DFT results

r2SCAN meta-GGA gives an O atom (of a hydroxyl; neighbours Ga at 1.95 Å (which has 4 O), In at 2.20 Å (5 O), In at 2.35 Å (6 O); H at 0.990 Å; 0.99 Å from the defect) at interstitial H (charge +1; as a hydroxyl; nearest metals Ga at 2.4 Å, In at 2.5 Å, In at 2.8 Å, In at 2.9 Å and In at 3.0 Å) in In-Ga-Zn oxide (amorphous, 3:2:1 metal atomic ratio) (remark: not checked against measurements; a learned potential made the glass; without the cell's charged background, about 0.2 eV higher per unit of positive charge; with the core hole its sign may differ) an O 1s binding energy shift without final-state effects, relative to the O average in the defect-free film of 1.39 eV and a change in the atom's initial-state O 1s binding energy on introducing the defect of 1.78 eV.

DFT (PBEsol) gives the band of the up-and-down vibration of H bonded to three Ru (2 modes per cell) at the reacting site after the step H2 → H* + H* (H2 dissociates at a bond to H) on Ru(0001), with a quarter layer of O in hcp hollows (2×2) (1.0 nm² cell) (remark: not checked against measurements; the product may have lower forms) an IR intensity per cell with the field normal to the surface of 0.1 km/mol.